First-principles data

Calculations on EuNi3N3 (europium nickel nitride) [P4/nmm] with r2SCAN yield a theoretical VBM–CBM gap of 0.00 eV.
With r2SCAN+rVV10, we obtain for GeTa2Te6 [C2/m] a D_calc of 7.41 g cm⁻³, a signed distance to the hull of all other phases (positive above) of 132 meV atom⁻¹, an atomization energy per atom of 4.18 eV per atom and a N(EF) of 0.46 per eV per atom.